DFT results

Task: estimate the r2SCAN+rVV10//rev-vdW-DF2 result for cyclo[CCCH2CHCCHCH2CH]_ad + O_ad → cyclo[CCCH2CHCCCH2CH]_ad + OH_ad on the (111) surface of Ir (remark: the same calculation in rev-vdW-DF2 missed its lab check; a much lower path may exist).
Answer: ΔE‡ from the separately adsorbed reactants 1.66 eV

Task: estimate the RPBE//rev-vdW-DF2 result for the step in which surface-bound cyclopentadienyl reacts with one O adatom to leave the CCHCHCHCH ring and OH bound to Mo(321).
Answer: ΔE‡ from the separately adsorbed reactants 1.09 eV

Q: What does RPBE//rev-vdW-DF2 give for cyclo[CH(O)CH2CH2CHCHCH]_ad + O_ad → cyclo[CH(O)CH2CHCHCHCH]_ad + OH_ad on the (10-15) surface of Ru?
A: The ΔE‡ from the separately adsorbed reactants is 1.47 eV.

Task: estimate the optB88-vdW//rev-vdW-DF2 result for the reaction MoF6* + H* → MoF5* + HF* on Mo/N-terminated β-Mo2N(001) (remark: the same calculation in rev-vdW-DF2 missed its lab check; the saddle has no imaginary mode on a rigid slab; a lower path, on which other bonds change too, may exist).
Answer: ΔE‡ from the separately adsorbed reactants 1.04 eV

Q: What does rev-vdW-DF2 give for the surface reaction Ta(CH3)3Cl2_ads + H_ads → Ta(CH3)3Cl_ads + HCl_ads on Si-terminated TaSi2(10-12) (remark: this method missed its lab check)?
A: The ΔE‡ from the separately adsorbed reactants is 1.37 eV.

Task: estimate the rev-vdW-DF2 result for the elementary step Al(CH3)2Cl* + ScCl3* → Al(CH3)2Cl2* + ScCl2* on Al/Sc-terminated Al3Sc(111) (remark: this method missed its lab check; only an estimate, as no saddle converged).
Answer: ΔE‡ from the separately adsorbed reactants 1.11 eV

Task: estimate the RPBE//rev-vdW-DF2 result for the reaction Ti(N(CH3)2)2Cl* + AlH3Cl* → TiH(N(CH3)2)2Cl* + AlH2Cl* on Al-terminated γ-TiAl(110) (remark: a bond is so stretched that an adsorbate may be little more than its pieces).
Answer: ΔE‡ from the separately adsorbed reactants 0.38 eV

Q: What does rev-vdW-DF2 give for the elementary step RhCl(CO)2* + O* ⟶ RhCl(CO)* + CO2* on O-precovered Rh(111) at 6.0 O per nm² (surface cell area 1.01 nm²) (remark: this method missed its lab check on clean surfaces' barriers; the layer rearranges into a higher form than its reference, and a lower one may exist; the barrier may be too low, as DFT didn't follow the whole path)?
A: The ΔE‡ from the separately adsorbed reactants is 1.29 eV.

Task: estimate the optB88-vdW//rev-vdW-DF2 result for the reaction Ir(acac)3* + H* → Ir(acac)2* + Hacac* on Al/Ir-terminated IrAl(110) (Hacac: acetylacetone (enol), acac: acetylacetonate) (remark: the same calculation in rev-vdW-DF2 missed its lab check; the path may rise further; only an estimate, as no saddle converged).
Answer: ΔE‡ from the separately adsorbed reactants 1.12 eV

Q: What does r2SCAN+rVV10//rev-vdW-DF2 give for the reaction Rh(C2H4)2(Cp)* + H* → Rh(C2H4)2* + CpH* on Si-terminated MnP-type RhSi(011) (axes b < a < c) (remark: the same calculation in rev-vdW-DF2 missed its lab check; DFT didn't follow the whole path)?
A: The ΔE‡ from the separately adsorbed reactants is 1.12 eV.

Q: What does r2SCAN+rVV10//rev-vdW-DF2 give for the step in which adsorbed CH3C(O)NCH2 and adsorbed O react to give adsorbed CH3C(O)NCH and adsorbed OH on Cu(111) (remark: the same calculation in rev-vdW-DF2 missed its lab check)?
A: The ΔE‡ from the separately adsorbed reactants is 1.10 eV.

Q: What does optB88-vdW//rev-vdW-DF2 give for the reaction Pt(MeCp)* + H* → Pt* + MeCpH* on Pt(111) (MeCpH: 1-methylcyclopentadiene) (remark: the same calculation in rev-vdW-DF2 missed its lab check)?
A: The ΔE‡ from the separately adsorbed reactants is 1.24 eV.

Q: What does optB88-vdW//rev-vdW-DF2 give for the surface reaction TiNI3* + H* ⟶ TiNI2* + HI* on the N/Ti-terminated TiN(100) slab (remark: the same calculation in rev-vdW-DF2 missed its lab check)?
A: The ΔE‡ from the separately adsorbed reactants is 1.53 eV.

Q: What does rev-vdW-DF2 give for the surface reaction NiCl2* + H* ⟶ NiCl* + HCl* on the Ni/Si-terminated NiSi(111) slab (remark: this method missed its lab check; the saddle is only one stage's, and another may be higher; a lower minimum lies just before the saddle; DFT didn't follow the whole path)?
A: The ΔE‡ from the separately adsorbed reactants is 1.18 eV.

Q: What does optB88-vdW//rev-vdW-DF2 give for the reaction Mo(Cp)* + H* → Mo* + CpH* on Si-terminated hexagonal MoSi2(10-11) (remark: the same calculation in rev-vdW-DF2 missed its lab check; only an estimate, as no saddle converged)?
A: The ΔE‡ from the separately adsorbed reactants is 3.01 eV.

Task: estimate the rev-vdW-DF2 result for the surface reaction SiH4_ads + F_ads → SiH3_ads + HF_ads on Si-terminated NbSi2(10-12) (remark: this method missed its lab check).
Answer: ΔE‡ from the separately adsorbed reactants 1.56 eV

Task: estimate the rev-vdW-DF2 result for the reaction AlH3I* + TaI4* → TaHI4* + AlH2I* on Al-terminated Al3Ta(110) (remark: this method missed its lab check).
Answer: ΔE‡ from the separately adsorbed reactants 0.89 eV

Q: What does rev-vdW-DF2 give for the step in which adsorbed CH3CH(CH)NC(CH3)NCH(CH3)CH3 and adsorbed O react to give adsorbed CH3CH(CH)NC(CH3)NCH(CH2)CH3 and adsorbed OH on Co(0001) (remark: this method missed its lab check)?
A: The ΔE‡ from the separately adsorbed reactants is 1.34 eV.

Q: What does r2SCAN+rVV10//rev-vdW-DF2 give for adsorbed RuO3(OH) + adsorbed H → adsorbed RuO3 + adsorbed H2O on Ru/Si-terminated CsCl-type RuSi(110) (remark: the same calculation in rev-vdW-DF2 missed its lab check; the saddle is only one stage's, and another may be higher; DFT didn't follow the whole path; a reactant or product has no intact minimum)?
A: The ΔE‡ from the separately adsorbed reactants is 2.06 eV.

Task: estimate the RPBE//rev-vdW-DF2 result for the reaction Ir(C2H4)2(Cp)* + H* → Ir(C2H4)2* + CpH* on Si-terminated IrSi(011) (axes b < a < c) (remark: an adsorbed state has a lower form, perhaps behind a barrier; the path may rise further; only an estimate, as no saddle converged).
Answer: ΔE‡ from the separately adsorbed reactants 1.34 eV

Q: What does RPBE//rev-vdW-DF2 give for the step in which adsorbed CH3C(C)NCHC and adsorbed O react to give adsorbed CH2C(C)NCHC and adsorbed OH on Ni(111)?
A: The ΔE‡ from the separately adsorbed reactants is 1.42 eV.